DFT results

Crystal & Case & Functional & Remark & Result \\
\hline
SiHOC(CH3)(CHC(CH3)(O))* → SiH* + acac* on Mo(111) & acac: acetylacetonate & harmonic transition-state theory on optB88-vdW//rev-vdW-DF2 & the same calculation in rev-vdW-DF2 missed its lab check on barriers; the barrier may be far too high, as the path may not begin at the reactant's lowest pose; no saddle, as the path falls straight to the products & log10 k_fwd (s⁻¹) at 200 °C 8.9; log10 k_fwd (s⁻¹) at 300 °C 9.6; log10 k_fwd (s⁻¹) at 400 °C 10.2; log10 of the backward rate constant in site⁻¹ s⁻¹ at 300 °C and unit coverages 4.4 \\
CH3CH(CH3)CH3(a) → CH3C(CH3)CH3(a) + H(a) on the (110) face of CsCl-prototype RuSi terminated by both Ru and Si & - & harmonic transition-state theory on rev-vdW-DF2 & this method missed its lab check on barriers & log10 k_fwd (s⁻¹) at 200 °C -0.4; log10 k_fwd (s⁻¹) at 300 °C 1.8; log10 k_fwd (s⁻¹) at 400 °C 3.3; log10 of the backward rate constant in site⁻¹ s⁻¹ at 300 °C and unit coverages 7.5; base-10 logarithm of the reactive sticking coefficient at 300 °C -9.6 \\
decomposition of adsorbed WO(CH3)Cl3 to adsorbed WOCl3 and adsorbed CH3 on the W(110) surface & - & harmonic transition-state theory on rev-vdW-DF2 & this method missed its lab check on barriers; no saddle, as the path falls straight to the products; further bonds break past the saddle & log10 k_fwd (s⁻¹) at 200 °C 12.0; log10 k_fwd (s⁻¹) at 300 °C 12.3; log10 k_fwd (s⁻¹) at 400 °C 12.4; log10 of the backward rate constant in site⁻¹ s⁻¹ at 300 °C and unit coverages 2.0 \\
reaction Mo((CH3)3CNH)(NH)* + H* → Mo(NH)* + (CH3)3CNH2* on Mo/N-terminated β-Mo2N(001) & - & harmonic transition-state theory on r2SCAN+rVV10//rev-vdW-DF2 & the same calculation in rev-vdW-DF2 missed its lab check on barriers; only an estimate, as no saddle converged & log10(k_f/s⁻¹) at 200 °C, per site at unit coverages -12.2; log10(k_f/s⁻¹) at 300 °C, per site at unit coverages -7.7; log10(k_f/s⁻¹) at 400 °C, per site at unit coverages -4.6 \\
the reaction CHOH* → COH* + H* on Si-terminated C54-TiSi2(111) & - & harmonic transition-state theory on rev-vdW-DF2 & this method missed its lab check on barriers & log10 k_fwd (s⁻¹) at 200 °C 7.0; log10 k_fwd (s⁻¹) at 300 °C 8.1; log10 k_fwd (s⁻¹) at 400 °C 8.9; log10 of the backward rate constant in site⁻¹ s⁻¹ at 300 °C and unit coverages 7.9 \\
the reaction SiH2Br* → SiHBr* + H* on Mo/Si-terminated tetragonal MoSi2(110) & - & harmonic transition-state theory on RPBE//rev-vdW-DF2 & a lower path, on which other bonds change too, may exist; further bonds break past the saddle & log10 k_fwd (s⁻¹) at 200 °C 6.5; log10 k_fwd (s⁻¹) at 300 °C 7.5; log10 k_fwd (s⁻¹) at 400 °C 8.2; log10 of the backward rate constant in site⁻¹ s⁻¹ at 300 °C and unit coverages 6.3 \\
CCCC(C)O* → CCCCC* + O* on the Al-terminated θ-CuAl2(001) surface & - & harmonic transition-state theory on r2SCAN+rVV10//rev-vdW-DF2 & the same calculation in rev-vdW-DF2 missed its lab check on barriers; the surface itself rearranges & log10 k_fwd (s⁻¹) at 200 °C 5.5; log10 k_fwd (s⁻¹) at 300 °C 6.9; log10 k_fwd (s⁻¹) at 400 °C 7.9; log10 of the backward rate constant in site⁻¹ s⁻¹ at 300 °C and unit coverages -7.7 \\
H2_ad → 2 H_ad on Ir(111) with a preadsorbed B layer of 23.3 atoms nm⁻² & supercell area of 1.03 nm² & harmonic transition-state theory on RPBE//rev-vdW-DF2 & the search may have missed a lower arrangement of the layer & log10 k_fwd (s⁻¹) at 200 °C 6.8; log10 k_fwd (s⁻¹) at 300 °C 7.4; log10 k_fwd (s⁻¹) at 400 °C 7.8; log10 of the backward rate constant in site⁻¹ s⁻¹ at 300 °C and unit coverages 0.1; base-10 logarithm of the reactive sticking coefficient at 300 °C -5.0 \\